Formula; Space group; Case; Theory; Remark; Result
orthorhombic Al2CTe; Pna21; -; r²SCANh; -; volume 18.6 Å³ per atom
alpha-TbB3O6; -; -; r²SCAN, quasi-harmonic to first order; -; "mean linear thermal expansion at 300 K by r2SCAN 8.2 10⁻⁶/K; mean linear thermal expansion from 300 to 1000 K by r2SCAN 9.6 10⁻⁶/K; mean Grüneisen parameter at 300 K by r2SCAN 1.18; thermal pressure coefficient at 300 K by r2SCAN 2.86 MPa/K; thermal expansion along a at 300 K by r2SCAN 1.5 10⁻⁶/K; thermal expansion along b at 300 K by r2SCAN 9.1 10⁻⁶/K"
DySF; P4/nmm; -; r²SCAN+rVV10; -; "shear modulus 67 GPa; Young's modulus 171 GPa"
rhombohedral PbNb2O6; R3m; -; r²SCANh; without LO-TO splitting; highest zone-center phonon 937 cm⁻¹
CsVO2; I-42d; -; r²SCAN+U; -; bulk modulus 57 GPa
spinel MgRh2O4; Fd-3m; temperature: 300; r2SCAN; -; lattice thermal conductivity along c at 300 K by the Boltzmann equation in r2SCAN 56.03 W/(m K)
orthorhombic Cs2Se2S(110) surface; Pmc21; -; r2SCAN; -; ionization energy 3.77 eV
tetragonal ZnCdSb4; P41; -; r2SCAN; -; "shear modulus 20 GPa; Young's modulus 52 GPa"
alpha-SeO2; -; window: 120 400; r2SCAN; -; "strongest Raman line between 120 and 400 cm⁻¹ 246 cm⁻¹; scattering efficiency of the strongest Raman line between 120 and 400 cm⁻¹ 456.1 10⁻⁹ per cm and steradian; scattering efficiency of all the Raman lines between 120 and 400 cm⁻¹, longitudinal ones aside 1164.9 10⁻⁹ per cm and steradian; share of the strongest Raman line between 120 and 400 cm⁻¹ in the spectrum's area 16 %; highest vibration at Γ, without the longitudinal shift 944 cm⁻¹"
Re3H; R-3c; -; r2SCAN; with spin-orbit coupling; energy above competing phases 42 meV/atom
tetragonal Al10Ag3Na4Si4; P4/nmm; -; r2SCAN; -; volume 19.1 Å³ per atom
orthorhombic SnHfO4; Cmmm; -; DD-RSH-CAM with spin-orbit coupling; -; calculated excess of the least direct gap over the band gap by DD-RSH-CAM 0.00 eV
cubic SnAgTm; F-43m; -; r²SCAN+rVV10; -; "density 9.14 g/cm³; energy above competing phases 41 meV/atom; states at Fermi level 0.12 per eV per atom"
trigonal AlCo2Si2(11-20) surface; P-3m1; no spin; r2SCAN; -; work function 4.95 eV
tetragonal In5AgTe8(001) surface; P-42m; -; r²SCAN+rVV10; -; ionization energy 5.13 eV
trigonal Al4CuCo3Si2; P-3m1; -; r2SCAN; -; bulk modulus 165 GPa